First-principles data

optB88-vdW gives VB₄ (Immm) a DOS near E_F (about ±0.2 eV) of 0.352 states/eV per atom.
DFT-PBEsol predicts that Ti₂NbSiGe₅ (C2) has a DOS near E_F (about ±0.2 eV) of 0.332 states/eV per atom.
DFT-PBEsol gives plutonium diselenide (P4/nmm) (+1% biaxial strain in the (001) plane) a DOS near E_F (about ±0.2 eV) of 2.113 states/eV per atom, a spin polarisation in the vicinity of the Fermi level of 92.78 %, a highest spin moment of any atom of 4.777 Bohr magnetons, a strain-induced change in total energy of 2.462 meV atom⁻¹ and an average in-plane stress (tensile positive) of 1.747 GPa.
DFT-r2SCAN gives Fe₄IrGa₅ (P4/mmm) a DOS near E_F (about ±0.2 eV) of 0.764 states/eV per atom, a spin polarisation in the vicinity of the Fermi level of -58.82 % and a highest spin moment of any atom of 2.187 Bohr magnetons.